DFT results

Compound  Case  Functional  Length of the new Ti-F bond in the product [Å]  Length of the new O-H bond in the product [Å]
fluorinated anatase TiO2 (001) with terminal F at 4.7 atoms per nm²  etch step *TiF + *O + HF(g) + HF(g) → *TiF-F + *O-H + HF(g) (HF splitting its H-F bond over TiF and O, with a second HF as the proton's relay), 1.28 nm² cell  r2SCAN+rVV10  1.77  0.97